Task: estimate the r2SCAN result for a (010)-oriented Li₅NBr₂ surface [Immm] (14.9-Å-thick slab).
Answer: valence band maximum below the vacuum level 3.1 eV

Task: estimate the MACE-MPA-0 (machine-learned potential) result for HgZnTe2 [P3m1].
Answer: modulus of rigidity (Hill average) 16.28 GPa, Young's modulus E in the Hill approximation 42.88 GPa, elastic tensor component C11 62.08 GPa, elastic tensor component C12 32.18 GPa, elastic tensor component C13 22.88 GPa and elastic tensor component C33 72.19 GPa

Q: What does r2SCAN give for Ni₂Co₅CuAl₈ [Amm2]?
A: The formation energy is -0.6 eV per atom.

Task: estimate the HSE06 result for a neutral Pb vacancy in CuPbF6 [P-1] (32-atom cell).
Answer: calculated energy separation between the highest filled and lowest empty states 1.355 eV

Q: What does r2SCAN give for N on the C site (next to 6 Hf) in Hf₂Ta₄C₅ [C2/m] (site fraction 1/15)?
A: The substitutional energy is -1.5 eV.

Task: estimate the EAM (force field) result for AgCu8 [R-3].
Answer: elastic tensor component C44 40.52 GPa, Voigt-Reuss-Hill Poisson ratio ν_VRH 0.359, aggregate compressional wave velocity V_P 4.714 km/s, polycrystalline shear wave velocity 2.209 km/s and Debye characteristic temperature from elastic data 318.8 K

Q: What does LDA give for Si on the Ga site (11-fold site) in Mg₇Ga₄ [P6̄m2] (site fraction 1/12) (remark: doubtful: the cell isn't fully relaxed)?
A: The substitutional energy is 0.4 eV.

Task: estimate the MS0 result for MgSn2 [C2/m] (remark: doubtful: it includes the strain energy of another functional's geometry).
Answer: formation energy -0.1 eV per atom

Task: estimate the HSE06 result for the (010) surface of Ba2ThCu2S5 [C2/m] (8.1 Å film).
Answer: γ_surf 0.7 J/m2

Task: estimate the r2SCAN result for NiAg₅Au₂In₁₆ [I222] (remark: doubtful: the k-mesh, or the interpolation on it, may be too coarse).
Answer: a-axis lattice constant 9.547 Å, lattice constant b 9.571 Å and c 11.50 Å

Q: What does r²SCAN+D4 give for a (001)-oriented Ag₄Cu₃ surface [C2/m] (15.1-Å-thick slab)?
A: The D(E) averaged from about 0.2 eV below to about 0.2 eV above E_F is 0.297 states/eV per atom.

Q: What does TASK give for Ti₄ZnGa₁₁ [P4mm]?
A: The D(E) averaged from about 0.4 eV below to about 0.4 eV above E_F is 0.264 states/eV per atom.